First-principles data

compound, symmetry, system, method, remark, spin polarization near EF [%]
CoAgCu4, "P4mm, No. 99", "(110) facet, thickness t = 7.3 Å", HISS, doubtful, -3.45